DFT results

Rb<sub>2</sub>ZnSnTe<sub>4</sub> (space group I-42m) / PBE0 / elastic constant C<sub>33</sub> 50.49 GPa / elastic constant C<sub>44</sub> 7.72 GPa / ν<sub>VRH</sub> 0.253 / polycrystalline longitudinal sound velocity 2.429 km s⁻¹ / polycrystalline transverse sound velocity 1.396 km s⁻¹ / elastic-constant Debye temperature T<sub>D</sub> 139.5 K
Nb8Cu (space group I4/mmm) / DFT-PBEsol / elastic constant C<sub>33</sub> 255.5 GPa / elastic constant C<sub>44</sub> 44.72 GPa / ν<sub>VRH</sub> 0.407 / polycrystalline longitudinal sound velocity 5.115 km s⁻¹ / polycrystalline transverse sound velocity 2.024 km s⁻¹ / elastic-constant Debye temperature T<sub>D</sub> 265.9 K